First-principles data

compound, space group, method, result, lab value
Ti₄NbC₃N₂, "C2/m, no. 12", r²SCAN, density 5.72 g/cm3; formation energy with respect to competing phases 26 meV atom⁻¹; cohesive energy of the solid 7.06 eV per atom; total density of states (TDOS) at E_F 0.33 per eV per atom, -
CdZnTeBr₂, "Imm2, no. 44", r²SCAN, density 4.75 g/cm3; formation energy with respect to competing phases 69 meV atom⁻¹; cohesive energy of the solid 2.29 eV per atom, -
Be₃SiAs₂Po₂, "P4̄m2, no. 115", r²SCAN+rVV10, density 5.98 g/cm3; formation energy with respect to competing phases 37 meV atom⁻¹; cohesive energy of the solid 3.60 eV per atom, -
Sc₄HO₃, "Pm3̄m, no. 221", r²SCAN, density 4.28 g/cm3; formation energy with respect to competing phases 143 meV atom⁻¹; cohesive energy of the solid 5.78 eV per atom; total density of states (TDOS) at E_F 0.40 per eV per atom, -
Nd₃HgHf₃SbO₁₄, "P3₁21, no. 152", r²SCAN, density 8.38 g/cm3; formation energy with respect to competing phases -17 meV atom⁻¹, -
rutile NbO2, P42/mnm, r²SCAN, density 5.88 g/cm3; formation energy with respect to competing phases 51 meV atom⁻¹; total density of states (TDOS) at E_F 0.48 per eV per atom, density = 5.9 g/cm³ (rutile type)
ZnSn₃O₇, "Pmn2₁, no. 31", r²SCAN, density 6.71 g/cm3; formation energy with respect to competing phases 13 meV atom⁻¹; cohesive energy of the solid 4.64 eV per atom, -
ScGaO3, Pna21, r²SCAN, density 4.78 g/cm3; formation energy with respect to competing phases 36 meV atom⁻¹; cohesive energy of the solid 6.01 eV per atom, -
Y₃As₂Se, "Immm, no. 71", r²SCAN, density 5.62 g/cm3; formation energy with respect to competing phases -7 meV atom⁻¹; cohesive energy of the solid 5.39 eV per atom; total density of states (TDOS) at E_F 0.26 per eV per atom, -
BaCa₂WO₆, "R3, no. 146", r²SCAN+U, density 5.80 g/cm3; formation energy with respect to competing phases 42 meV atom⁻¹, -
MgNb₃O₈, "P1, no. 1", r²SCAN, density 5.22 g/cm3; formation energy with respect to competing phases 35 meV atom⁻¹; cohesive energy of the solid 6.53 eV per atom, -
KBa₃Bi₄O₁₂, "P4̄2m, no. 111", r²SCAN+rVV10, density 7.71 g/cm3; formation energy with respect to competing phases 0 meV atom⁻¹; cohesive energy of the solid 4.50 eV per atom; total density of states (TDOS) at E_F 0.12 per eV per atom, -